Simulation summary

r2SCAN on HSE06 geometries run on wurtzite aluminum nitride [P6_3mc], Ir replacing Al, charge -1, spin 3/2, about C3v symmetry, nucleus: Al with 4 N at 1.84 to 1.91 Å, 3.01 Å from the atom with the most spin, mean of 3 alike finished: quadrupole coupling eQVzz/h of ²⁷Al = -4.47 MHz, net spin on the atom (in its Voronoi cell) = 0.012 electrons
r2SCAN on HSE06 geometries run on alpha-Al2O3 [R-3c], Hf on Al's site next to a vacancy of Al, charge -3, spin 1/2, about C1 symmetry, nucleus: Al with 6 O at 1.86 to 1.95 Å, part of the defect, 3.58 Å from the atom with the most spin (remark: the sign means little, as η is near 1) finished: quadrupole coupling eQVzz/h of ²⁷Al = 4.84 MHz